First-principles data

otherwise H-covered Si(110), reaction SiH2Cl2(g) → SiH2Cl* + Cl* (dissociative adsorption; SiH2Cl goes to the Ge atom and Cl to the Si atom) at two bonded surface atoms (bare Si and bare Ge), 1.25 nm² cell
functional: HSE06-D3(BJ)//r2SCAN+rVV10 with a CCSD(T) cluster correction
remark: not checked against measurements
reactant adsorption energy (negative if bound): -0.41 eV
overall reaction energy, from the separated reactants to the product: -2.17 eV

bare TiN(100), reaction [CH3O]* + Mo(NtBu)2(NMe2)2 → NMe2* + [CH3O]Mo(NtBu)2(NMe2) (Mo(NtBu)2(NMe2)2 = bis(tert-butylimido)bis(dimethylamido)molybdenum) at a full inhibitor layer of trimethoxy(propyl)silane (bound by Si(nPr)(OMe)3 → SiC5H13O2* + CH3O*; 1.7 per nm²), less one molecule per cell,, 1.78 nm² cell, gas at 10 Pa
functional: transition-state theory on rev-vdW-DF2//r2SCAN+rVV10
remark: not checked against measurements; from a constrained structure, not a true saddle; in the adsorbed product the ligand only bridges to the surface; the constraint may raise the top; the products lie above the transition state; with estimated vibrations
log10 k_r (reverse reaction, k_r in s⁻¹) at 250 °C: 8.8

C (Fd-3m), complex formed by a vacancy and a vacancy, charge +1, spin 1/2, about Cs symmetry, nucleus: C with 4 C at 1.54 to 1.56 Å, 4.4 Å from the atom with the most spin
functional: hybrid DFT (HSE06)
remark: may be spin-contaminated
isotropic ¹³C hyperfine coupling constant: -16.3 MHz
¹³C anisotropic hyperfine parameter b (A∥ = a + 2b): -2.69 MHz
N↑ − N↓ in the atom's Voronoi cell: -0.022 electrons
N_s↑ − N_s↓ in the atom's PAW sphere: -0.003 electrons
site-projected net spin of p character (PAW sphere): -0.015 electrons

SiCl3F(ads) on CoSi(100) with Co/Si termination
functional: detailed balance with unit sticking on optB88-vdW//rev-vdW-DF2
remark: the same calculation in rev-vdW-DF2 missed its lab check on binding energies
log10(k_d/s⁻¹) for desorption at 200 °C: 9.9
log10(k_d/s⁻¹) for desorption at 300 °C: 10.9
log10(k_d/s⁻¹) for desorption at 400 °C: 11.7

Hf0.5Zr0.5O2 with the monoclinic P21/c structure, Ga acceptors on 18.8% of the cation sublattice, O-site vacancies (4.69%) providing charge compensation, zero external stress, random alloy modelled by one Hf13Zr13Ga6O61 SQS
functional: hybrid DFT (HSE06)
remark: not checked against measurements; the cell is held, and may deform if free
⟨ε_∞⟩: 4.20

bare amorphous InGaZnO4, surface O atom (bonded to Ga, and to Si of the adsorbate; 0.2 Å below the adsorbate-free surface's top heavy atom) beside reacted SiCl4 (split into Cl3Si (on O and Zn) and Cl (on Ga)), coverage 0.86 per nm²
functional: r2SCAN+rVV10
remark: one small patch, and a learned potential made the glass; other products may be lower
O–Ga bond length: 1.81 Å
O–Si bond length to the adsorbate: 1.58 Å

otherwise hydrogen-covered germanium (110) surface, reaction GeH4(g) → GeH3* + H* (dissociative adsorption) at two bonded surface atoms (bare Ge and bare Ge), surface supercell of 1.36 nm²
functional: r2SCAN+rVV10
remark: not checked against measurements
reactant adsorption energy (negative if bound): -0.32 eV
overall reaction energy, from the separated reactants to the product: -1.76 eV

Si-site-doped SiGe (F-43m) with 8.7×10²⁰ Sn atoms per cm³ (3.7% of that sublattice), ordered alloy, neutral dopants in a periodic supercell, undoped r2SCAN lattice parameters, without SOC
functional: LAK on r2SCAN geometries
remark: the same calculation in HSE06 missed its lab check
theoretical ΔE_g on doping (host-like band edges): -0.061 eV

a-InGaZnO (In:Ga:Zn = 2:1:1), H atom (neighbours Ga at 1.62 Å (which has 3 O), In at 2.02 Å (5 O); nearest O at 2.56 and 2.67 Å) at an O vacancy holding one H (charge +1; as H on metal; the missing O was bonded to 1 In and 2 Ga; nearest metals Ga at 1.8 Å, In at 2.0 Å, Ga at 2.7 Å, Zn at 3.2 Å and In at 3.3 Å)
functional: HSE06 on r2SCAN geometries
remark: such values missed their lab check, which had only other elements; a learned potential made the glass
²H quadrupole coupling constant C_Q: 0.072 MHz
η_Q: 0.24

H-covered 4H-SiC(0001) with bilayer steps, apart from the reacting sites, reaction Br* + H* → HBr(g) (recombinative desorption) at two neighbouring atoms of a step's edge (C-Br and C-H), surface supercell of 2.62 nm²
functional: RPBE//r2SCAN+rVV10
remark: r2SCAN+rVV10 missed its lab check on barriers; a spin crossing wasn't calculated; no saddle was found
activation barrier: 2.51 eV

diffusion of the Ni vacancy along the Σ5 (210)[001] symmetric tilt grain boundary in fluorite NiSi2
functional: RPBE
remark: not checked against measurements
ΔE_m ([001]): 1.58 eV
ΔE_m ([1-20]): 1.58 eV
lowest activation energy for migration along the boundary minus that in the bulk: -0.26 eV
migration barrier in the easiest direction minus the bulk's, plus the segregation energy: -1.20 eV

the gas-phase dissociative ionization e⁻ + Mg(SH)2 → Mg(SH) + SH⁺ + 2 e⁻
functional: r2SCAN-D4//ωB97X-D3(BJ)
remark: not checked against measurements
thermochemical threshold E_th(0 K): 13.82 eV

wurtzite GaN, Fe atom occupying a Ga lattice site, charge 0, spin 5/2, about C3v symmetry, nucleus: Ga with 4 N at 1.95 to 1.96 Å, 5.18 Å from the atom with the most spin
functional: hybrid DFT (HSE06)
remark: the isotropic part lacks core polarization
⁶⁹Ga isotropic hyperfine coupling: -0.75 MHz
⁶⁹Ga anisotropic hyperfine parameter b (A∥ = a + 2b): 0.11 MHz

glassy Ga2O3, O atom (bonded to 4 Ga; to 3 Ga without the defect; 2.70 Å from the defect) at an O vacancy (charge 0; the missing O was bonded to 3 Ga; nearest metals Ga at 1.2 Å, Ga at 1.9 Å, Ga at 2.5 Å, Ga at 3.3 Å and Ga at 3.4 Å)
functional: DFT (r2SCAN)
remark: such values missed their lab check; a learned potential made the glass; includes a lasting rearrangement of the glass
¹⁷O quadrupolar coupling constant C_Q: -3.03 MHz
η_Q: 0.85

polar Pca2₁ ZrO2 containing Y on 6.25% of cation sites together with compensating O-site vacancies on 1.56% of O sites, (001) film, -2% epitaxial strain, one Zr30Y2O63 SQS supercell
functional: HSE06 on r2SCAN+rVV10 geometries
remark: not checked against measurements
theoretical electronic band gap (counting any defect levels): 4.85 eV

the gas-phase reaction SnI4 + NH3 → SnI3(NH2) + HI
functional: ωB97M(2)//PBE0-D3(BJ)
remark: not checked against measurements
ΔH_rxn at 298 K: 101.6 kJ/mol